| formula | symmetry | system | functional | ε$_{trans}$ (⊥ load, ⊥ [010]) at ε$_{axial}$ = +30% [%] | ε$_{trans}$ (⊥ load, ⊥ [010]) at ε$_{axial}$ = +32.5% [%] |
|---|---|---|---|---|---|
| germanium | Fd$\bar{3}$m, No. 227 | tensile axis [100], superimposed isotropic tension held at 2 GPa, remaining stresses relaxed, with the hydrostatically expanded crystal as the stress and strain reference | r²SCAN | -4.0 | -5.0 |